1. the gas-phase ion-pair formation e⁻ + TiHCl3 → TiHCl2⁺ + Cl⁻ + e⁻: r²SCAN-D4//ωB97X-D3(BJ) (remark: not checked against measurements; a ground state's spin is unsure) thermodynamic threshold energy at 0 K 9.32 eV
2. appearance of Cl⁺ from gaseous FeCl2(CO)3 under electron impact (co-products: FeCl(CO)3 + 2 e⁻): ωB97M-V//ωB97X-D3(BJ) (remark: not checked against measurements; far from the other functionals; a ground state's spin is unsure) thermodynamic threshold energy at 0 K 16.13 eV
3. gas-phase dissociative electron attachment e⁻ + YCl3(NHMe2) → YCl2(NHMe2) + Cl⁻: PBE0-D3(BJ)//ωB97X-D3(BJ) (remark: not checked against measurements) thermodynamic threshold energy at 0 K 2.13 eV
4. gas-phase dissociative ionization e⁻ + CH2SiMe3 → CH3Si(CH)(CH3)2⁺ (rearranged) + H + 2 e⁻, parent molecule: trimethylsilylmethyl radical: CCSD(T)//ωB97X-D3(BJ) (remark: not checked against measurements) thermodynamic threshold energy at 0 K 10.27 eV
5. gas-phase dissociative electron attachment e⁻ + PH2(OEt) → PH2 + OEt⁻: ωB97M-V//ωB97X-D3(BJ) (remark: not checked against measurements) thermodynamic threshold energy at 0 K 1.82 eV
6. the gas-phase dissociative ionization e⁻ + SnMe2I → SnMeI⁺ + CH3 + 2 e⁻: r²SCAN-D4//ωB97X-D3(BJ) (remark: not checked against measurements) thermodynamic threshold energy at 0 K 9.43 eV
7. gas-phase ion-pair formation e⁻ + AlBr3(NCMe) → AlBr3⁻ + MeCN⁺ + e⁻, NCMe: acetonitrile: r²SCAN-D4//ωB97X-D3(BJ) (remark: not checked against measurements) thermodynamic threshold energy at 0 K 11.25 eV
8. gas-phase dissociative electron attachment e⁻ + BMeF → BF + CH3⁻: CCSD(T)//ωB97X-D3(BJ) (remark: not checked against measurements) thermodynamic threshold energy at 0 K 1.93 eV
9. the gas-phase dissociative electron attachment e⁻ + Rh(thd)(CO) → Rh(CO)⁻ + thd, thd: 2,2,6,6-tetramethyl-3,5-heptanedionato: r²SCAN-D4//ωB97X-D3(BJ) (remark: not checked against measurements) thermodynamic threshold energy at 0 K 2.37 eV
10. the gas-phase dissociative electron attachment e⁻ + BMe2(iPr) → BMe2 + iPr⁻: B2GP-PLYP-D3(BJ)//ωB97X-D3(BJ) (remark: not checked against measurements) thermodynamic threshold energy at 0 K 4.34 eV
11. gas-phase dissociative electron attachment e⁻ + GaMeF2 → GaF2⁻ + CH3: B2GP-PLYP-D3(BJ)//ωB97X-D3(BJ) (remark: not checked against measurements) thermodynamic threshold energy at 0 K 0.44 eV
12. gas-phase dissociative electron attachment e⁻ + GaMe2(NHMe) → GaMe2⁻ + NHMe: PBE0-D3(BJ)//ωB97X-D3(BJ) (remark: not checked against measurements) thermodynamic threshold energy at 0 K 2.64 eV
13. gas-phase ion-pair dissociation e⁻ + MoO2(NH2) → MoO(NH2)⁺ + O⁻ + e⁻: CCSD(T)//ωB97X-D3(BJ) (remark: not checked against measurements; some of this molecule's thresholds have a large triples correction) thermodynamic threshold energy at 0 K 12.95 eV
14. gas-phase dissociative ionization e⁻ + Mo(CO)(CNMe) → Mo(CO)⁺ + CNMe + 2 e⁻, CNMe: methyl isocyanide: CCSD(T)//ωB97X-D3(BJ) (remark: not checked against measurements; some of this molecule's thresholds have a large triples correction; a ground state's spin is unsure) thermodynamic threshold energy at 0 K 8.08 eV
15. the gas-phase dissociative ionization e⁻ + InH2(SMe) → InH(SMe)⁺ + H + 2 e⁻: r²SCAN-D4//ωB97X-D3(BJ) (remark: not checked against measurements) thermodynamic threshold energy at 0 K 9.65 eV
16. gas-phase ion-pair formation e⁻ + i-Si4H10 → SiH(SiH3)2⁻ + SiH3⁺ + e⁻: PBE0-D3(BJ)//ωB97X-D3(BJ) (remark: not checked against measurements) thermodynamic threshold energy at 0 K 9.21 eV
17. gas-phase dissociative electron attachment e⁻ + GeCl2(SMe2) → GeCl(SMe2)⁻ (as loosely held pieces) + Cl: r²SCAN-D4//ωB97X-D3(BJ) (remark: not checked against measurements) thermodynamic threshold energy at 0 K 3.28 eV
18. gas-phase ion-pair dissociation e⁻ + TiCl2Br2 → TiClBr2⁺ + Cl⁻ + e⁻: r²SCAN-D4//ωB97X-D3(BJ) (remark: not checked against measurements) thermodynamic threshold energy at 0 K 9.05 eV
19. the gas-phase dissociative electron attachment e⁻ + BCl2(PH3) → BCl(PH3)⁻ (rearranged) + Cl: B2GP-PLYP-D3(BJ)//ωB97X-D3(BJ) (remark: not checked against measurements) thermodynamic threshold energy at 0 K 1.24 eV
20. reaction C2F3(g) + e⁻ → CF2⁺(g) + CF(g) + 2e⁻, parent molecule: trifluorovinyl radical: ωB97M-V//ωB97X-D3(BJ) (remark: not checked against measurements) thermodynamic threshold energy at 0 K 14.07 eV
21. gas-phase dissociative electron attachment e⁻ + AlCl2(NEtMe) → AlCl(NEtMe)⁻ + Cl: B2GP-PLYP-D3(BJ)//ωB97X-D3(BJ) (remark: not checked against measurements) thermodynamic threshold energy at 0 K 3.39 eV
22. gas-phase ion-pair dissociation e⁻ + SnFCl2 → SnCl2⁺ + F⁻ + e⁻: ωB97M-V//ωB97X-D3(BJ) (remark: not checked against measurements) thermodynamic threshold energy at 0 K 9.48 eV
23. electron-attachment-induced fragmentation of vapor-phase IrF3Cl into IrF2Cl⁻ and neutral F: PBE0-D3(BJ)//ωB97X-D3(BJ) (remark: not checked against measurements; a ground state's spin is unsure) thermodynamic threshold energy at 0 K 0.51 eV
24. gas-phase dissociative ionization e⁻ + ZrF4(NHMe2) → ZrF3(NHMe2) + F⁺ + 2 e⁻: r²SCAN-D4//ωB97X-D3(BJ) (remark: not checked against measurements) thermodynamic threshold energy at 0 K 24.26 eV